Simulation summary

formula  space group  case  method  result
LiMg2B4  R-3m  spin-orbit: if heavy  DFT-r2SCAN  α²F-weighted log-average phonon energy from r2SCAN, including any correction for SOC 51.7 meV; clean-limit London penetration depth (r2SCAN, with any spin-orbit correction) 43 nm; ξ_clean (r²SCAN, incl. spin-orbit coupling correction, if any) 55 nm; relative spread of the superconducting gap over the Fermi surface (r2SCAN, with any SOC correction) 226 %; λep⟨(ħω)²⟩ in r²SCAN, including any correction for spin–orbit coupling 2398 meV²
ScV2MoC3H  R3m  spin-orbit: if heavy  DFT-r2SCAN  α²F-weighted log-average phonon energy from r2SCAN, including any correction for SOC 37.3 meV; clean-limit London penetration depth (r2SCAN, with any spin-orbit correction) 100 nm; ξ_clean (r²SCAN, incl. spin-orbit coupling correction, if any) 9 nm; relative spread of the superconducting gap over the Fermi surface (r2SCAN, with any SOC correction) 52 %; λep⟨(ħω)²⟩ in r²SCAN, including any correction for spin–orbit coupling 2441 meV²
MnP-type RhGe  -  spin-orbit: if heavy  DFT-r2SCAN  α²F-weighted log-average phonon energy from r2SCAN, including any correction for SOC 11.2 meV; clean-limit London penetration depth (r2SCAN, with any spin-orbit correction) 60 nm; ξ_clean (r²SCAN, incl. spin-orbit coupling correction, if any) 184 nm; relative spread of the superconducting gap over the Fermi surface (r2SCAN, with any SOC correction) 69 %; λep⟨(ħω)²⟩ in r²SCAN, including any correction for spin–orbit coupling 152 meV²
YSc7O7  F-43m  spin-orbit: if heavy  DFT-r2SCAN  α²F-weighted log-average phonon energy from r2SCAN, including any correction for SOC 26.7 meV; clean-limit London penetration depth (r2SCAN, with any spin-orbit correction) 92 nm; clean-limit coherence length 14 nm; relative spread of the superconducting gap over the Fermi surface (r2SCAN, with any SOC correction) 28 %; λep⟨(ħω)²⟩ in r²SCAN, including any correction for spin–orbit coupling 845 meV²
Mo6B5  Amm2  spin-orbit: if heavy  DFT-r2SCAN  α²F-weighted log-average phonon energy from r2SCAN, including any correction for SOC 28.1 meV; clean-limit London penetration depth (r2SCAN, with any spin-orbit correction) 61 nm; ξ_clean (r²SCAN, incl. spin-orbit coupling correction, if any) 34 nm; relative spread of the superconducting gap over the Fermi surface (r2SCAN, with any SOC correction) 37 %; λep⟨(ħω)²⟩ in r²SCAN, including any correction for spin–orbit coupling 947 meV²
CaC6  P6/mmm  spin-orbit: if heavy  DFT-r2SCAN  α²F-weighted log-average phonon energy from r2SCAN, including any correction for SOC 25.7 meV; clean-limit London penetration depth (r2SCAN, with any spin-orbit correction) 47 nm; ξ_clean (r²SCAN, incl. spin-orbit coupling correction, if any) 27 nm; relative spread of the superconducting gap over the Fermi surface (r2SCAN, with any SOC correction) 46 %; λep⟨(ħω)²⟩ in r²SCAN, including any correction for spin–orbit coupling 4674 meV²; depairing critical current density in the clean limit 172 MA/cm²
LiMgCoB6  Pmma  spin-orbit: if heavy  DFT-r2SCAN  α²F-weighted log-average phonon energy from r2SCAN, including any correction for SOC 44.9 meV; clean-limit London penetration depth (r2SCAN, with any spin-orbit correction) 78 nm; ξ_clean (r²SCAN, incl. spin-orbit coupling correction, if any) 254 nm; relative spread of the superconducting gap over the Fermi surface (r2SCAN, with any SOC correction) 49 %; λep⟨(ħω)²⟩ in r²SCAN, including any correction for spin–orbit coupling 1504 meV²
Mo4Zn5Ga5  Cmmm  spin-orbit: if heavy  DFT-r2SCAN  α²F-weighted log-average phonon energy from r2SCAN, including any correction for SOC 16.6 meV; clean-limit London penetration depth (r2SCAN, with any spin-orbit correction) 85 nm; ξ_clean (r²SCAN, incl. spin-orbit coupling correction, if any) 240 nm; relative spread of the superconducting gap over the Fermi surface (r2SCAN, with any SOC correction) 109 %; λep⟨(ħω)²⟩ in r²SCAN, including any correction for spin–orbit coupling 183 meV²
NbTcN  P4/nmm  spin-orbit: if heavy  DFT-r2SCAN  α²F-weighted log-average phonon energy from r2SCAN, including any correction for SOC 23.7 meV; clean-limit London penetration depth (r2SCAN, with any spin-orbit correction) 46 nm; ξ_clean (r²SCAN, incl. spin-orbit coupling correction, if any) 89 nm; relative spread of the superconducting gap over the Fermi surface (r2SCAN, with any SOC correction) 83 %; λep⟨(ħω)²⟩ in r²SCAN, including any correction for spin–orbit coupling 564 meV²
AlB2  P6/mmm  spin-orbit: if heavy  DFT-r2SCAN  α²F-weighted log-average phonon energy from r2SCAN, including any correction for SOC 47.4 meV; clean-limit London penetration depth (r2SCAN, with any spin-orbit correction) 26 nm; ξ_clean (r²SCAN, incl. spin-orbit coupling correction, if any) 535 nm; relative spread of the superconducting gap over the Fermi surface (r2SCAN, with any SOC correction) 98 %; λep⟨(ħω)²⟩ in r²SCAN, including any correction for spin–orbit coupling 1621 meV²
Nb2H3  Fdd2  spin-orbit: if heavy  DFT-r2SCAN  α²F-weighted log-average phonon energy from r2SCAN, including any correction for SOC 18.8 meV; clean-limit London penetration depth (r2SCAN, with any spin-orbit correction) 44 nm; ξ_clean (r²SCAN, incl. spin-orbit coupling correction, if any) 28 nm; relative spread of the superconducting gap over the Fermi surface (r2SCAN, with any SOC correction) 44 %; λep⟨(ħω)²⟩ in r²SCAN, including any correction for spin–orbit coupling 2648 meV²
TcGe  P213  spin-orbit: if heavy  DFT-r2SCAN  α²F-weighted log-average phonon energy from r2SCAN, including any correction for SOC 17.3 meV; clean-limit London penetration depth (r2SCAN, with any spin-orbit correction) 85 nm; ξ_clean (r²SCAN, incl. spin-orbit coupling correction, if any) 96 nm; relative spread of the superconducting gap over the Fermi surface (r2SCAN, with any SOC correction) 31 %; λep⟨(ħω)²⟩ in r²SCAN, including any correction for spin–orbit coupling 222 meV²
Nb4C3Cl2  P-3m1  spin-orbit: if heavy  DFT-r2SCAN  α²F-weighted log-average phonon energy from r2SCAN, including any correction for SOC 26.9 meV; clean-limit London penetration depth (r2SCAN, with any spin-orbit correction) 84 nm; ξ_clean (r²SCAN, incl. spin-orbit coupling correction, if any) 44 nm; relative spread of the superconducting gap over the Fermi surface (r2SCAN, with any SOC correction) 50 %; λep⟨(ħω)²⟩ in r²SCAN, including any correction for spin–orbit coupling 970 meV²
ScNb5Cu3  P4/nmm  spin-orbit: if heavy  DFT-r2SCAN  α²F-weighted log-average phonon energy from r2SCAN, including any correction for SOC 13.3 meV; clean-limit London penetration depth (r2SCAN, with any spin-orbit correction) 56 nm; ξ_clean (r²SCAN, incl. spin-orbit coupling correction, if any) 36 nm; relative spread of the superconducting gap over the Fermi surface (r2SCAN, with any SOC correction) 64 %; λep⟨(ħω)²⟩ in r²SCAN, including any correction for spin–orbit coupling 259 meV²
La3YSi8  P-4m2  spin-orbit: if heavy  DFT-r2SCAN  α²F-weighted log-average phonon energy from r2SCAN, including any correction for SOC 18.9 meV; clean-limit London penetration depth (r2SCAN, with any spin-orbit correction) 50 nm; ξ_clean (r²SCAN, incl. spin-orbit coupling correction, if any) 227 nm; relative spread of the superconducting gap over the Fermi surface (r2SCAN, with any SOC correction) 18 %; λep⟨(ħω)²⟩ in r²SCAN, including any correction for spin–orbit coupling 381 meV²
NiZnAs  F-43m  spin-orbit: if heavy  DFT-r2SCAN  α²F-weighted log-average phonon energy from r2SCAN, including any correction for SOC 11.3 meV; clean-limit London penetration depth (r2SCAN, with any spin-orbit correction) 41 nm; ξ_clean (r²SCAN, incl. spin-orbit coupling correction, if any) 131 nm; relative spread of the superconducting gap over the Fermi surface (r2SCAN, with any SOC correction) 37 %; λep⟨(ħω)²⟩ in r²SCAN, including any correction for spin–orbit coupling 183 meV²
ZrNbN  P4/mmm  spin-orbit: if heavy  DFT-r2SCAN  α²F-weighted log-average phonon energy from r2SCAN, including any correction for SOC 20.0 meV; clean-limit London penetration depth (r2SCAN, with any spin-orbit correction) 48 nm; ξ_clean (r²SCAN, incl. spin-orbit coupling correction, if any) 94 nm; relative spread of the superconducting gap over the Fermi surface (r2SCAN, with any SOC correction) 45 %; λep⟨(ħω)²⟩ in r²SCAN, including any correction for spin–orbit coupling 484 meV²
PSe2  P-3m1  spin-orbit: if heavy  DFT-r2SCAN  α²F-weighted log-average phonon energy from r2SCAN, including any correction for SOC 12.7 meV; clean-limit London penetration depth (r2SCAN, with any spin-orbit correction) 58 nm; ξ_clean (r²SCAN, incl. spin-orbit coupling correction, if any) 209 nm; relative spread of the superconducting gap over the Fermi surface (r2SCAN, with any SOC correction) 69 %; λep⟨(ħω)²⟩ in r²SCAN, including any correction for spin–orbit coupling 179 meV²
BaZn5  P6/mmm  spin-orbit: if heavy  DFT-r2SCAN  α²F-weighted log-average phonon energy from r2SCAN, including any correction for SOC 9.9 meV; clean-limit London penetration depth (r2SCAN, with any spin-orbit correction) 47 nm; ξ_clean (r²SCAN, incl. spin-orbit coupling correction, if any) 203 nm; relative spread of the superconducting gap over the Fermi surface (r2SCAN, with any SOC correction) 30 %; λep⟨(ħω)²⟩ in r²SCAN, including any correction for spin–orbit coupling 93 meV²; depairing critical current density in the clean limit 22 MA/cm²
CrB-type VB  Cmcm  spin-orbit: if heavy  DFT-r2SCAN  α²F-weighted log-average phonon energy from r2SCAN, including any correction for SOC 42.7 meV; λep⟨(ħω)²⟩ in r²SCAN, including any correction for spin–orbit coupling 497 meV²
CuIn2S4  Fd-3m  spin-orbit: if heavy  DFT-r2SCAN  α²F-weighted log-average phonon energy from r2SCAN, including any correction for SOC 15.7 meV; λep⟨(ħω)²⟩ in r²SCAN, including any correction for spin–orbit coupling 88 meV²
Li2CuSi2  I41/amd  spin-orbit: if heavy  DFT-r2SCAN  α²F-weighted log-average phonon energy from r2SCAN, including any correction for SOC 27.6 meV; λep⟨(ħω)²⟩ in r²SCAN, including any correction for spin–orbit coupling 334 meV²
Zr2Mo2C3  C2/m  spin-orbit: if heavy  DFT-r2SCAN  α²F-weighted log-average phonon energy from r2SCAN, including any correction for SOC 27.9 meV; clean-limit London penetration depth (r2SCAN, with any spin-orbit correction) 60 nm; ξ_clean (r²SCAN, incl. spin-orbit coupling correction, if any) 209 nm; relative spread of the superconducting gap over the Fermi surface (r2SCAN, with any SOC correction) 38 %; λep⟨(ħω)²⟩ in r²SCAN, including any correction for spin–orbit coupling 834 meV²
Cd4InO5  I4/m  spin-orbit: if heavy  DFT-r2SCAN  α²F-weighted log-average phonon energy from r2SCAN, including any correction for SOC 31.2 meV; λep⟨(ħω)²⟩ in r²SCAN, including any correction for spin–orbit coupling 345 meV²
ZrTi3N3  Cm  spin-orbit: if heavy  DFT-r2SCAN  α²F-weighted log-average phonon energy from r2SCAN, including any correction for SOC 34.4 meV; clean-limit London penetration depth (r2SCAN, with any spin-orbit correction) 64 nm; ξ_clean (r²SCAN, incl. spin-orbit coupling correction, if any) 218 nm; relative spread of the superconducting gap over the Fermi surface (r2SCAN, with any SOC correction) 59 %; λep⟨(ħω)²⟩ in r²SCAN, including any correction for spin–orbit coupling 872 meV²
ScMoC2  P6_3/mmc  spin-orbit: if heavy  DFT-r2SCAN  α²F-weighted log-average phonon energy from r2SCAN, including any correction for SOC 21.9 meV; clean-limit London penetration depth (r2SCAN, with any spin-orbit correction) 86 nm; ξ_clean (r²SCAN, incl. spin-orbit coupling correction, if any) 2 nm; relative spread of the superconducting gap over the Fermi surface (r2SCAN, with any SOC correction) 24 %; λep⟨(ħω)²⟩ in r²SCAN, including any correction for spin–orbit coupling 3081 meV²
ScMo2C2H  P-3m1  spin-orbit: if heavy  DFT-r2SCAN  α²F-weighted log-average phonon energy from r2SCAN, including any correction for SOC 35.9 meV; clean-limit London penetration depth (r2SCAN, with any spin-orbit correction) 66 nm; ξ_clean (r²SCAN, incl. spin-orbit coupling correction, if any) 26 nm; relative spread of the superconducting gap over the Fermi surface (r2SCAN, with any SOC correction) 39 %; λep⟨(ħω)²⟩ in r²SCAN, including any correction for spin–orbit coupling 2023 meV²
Rb3Ag  C2/m  spin-orbit: if heavy  DFT-r2SCAN  α²F-weighted log-average phonon energy from r2SCAN, including any correction for SOC 3.5 meV; product λ⟨ω²⟩ of EPC constant and mean square phonon frequency 5 meV²
NaNb2CO2  P6_3/mmc  spin-orbit: if heavy  DFT-r2SCAN  α²F-weighted log-average phonon energy from r2SCAN, including any correction for SOC 21.2 meV; clean-limit London penetration depth (r2SCAN, with any spin-orbit correction) 54 nm; ξ_clean (r²SCAN, incl. spin-orbit coupling correction, if any) 80 nm; relative spread of the superconducting gap over the Fermi surface (r2SCAN, with any SOC correction) 23 %; λep⟨(ħω)²⟩ in r²SCAN, including any correction for spin–orbit coupling 701 meV²
V6CoGa  Pm-3  spin-orbit: if heavy  DFT-r2SCAN  α²F-weighted log-average phonon energy from r2SCAN, including any correction for SOC 23.4 meV; clean-limit London penetration depth (r2SCAN, with any spin-orbit correction) 95 nm; ξ_clean (r²SCAN, incl. spin-orbit coupling correction, if any) 5 nm; relative spread of the superconducting gap over the Fermi surface (r2SCAN, with any SOC correction) 25 %; λep⟨(ħω)²⟩ in r²SCAN, including any correction for spin–orbit coupling 741 meV²; Bc(0 K) 495 mT
V5MoGe2  P-4m2  spin-orbit: if heavy  DFT-r2SCAN  α²F-weighted log-average phonon energy from r2SCAN, including any correction for SOC 23.5 meV; clean-limit London penetration depth (r2SCAN, with any spin-orbit correction) 97 nm; ξ_clean (r²SCAN, incl. spin-orbit coupling correction, if any) 6 nm; relative spread of the superconducting gap over the Fermi surface (r2SCAN, with any SOC correction) 39 %; λep⟨(ħω)²⟩ in r²SCAN, including any correction for spin–orbit coupling 694 meV²
K3Sr2P  R-3m  spin-orbit: if heavy  DFT-r2SCAN  α²F-weighted log-average phonon energy from r2SCAN, including any correction for SOC 6.9 meV; product λ⟨ω²⟩ of EPC constant and mean square phonon frequency 21 meV²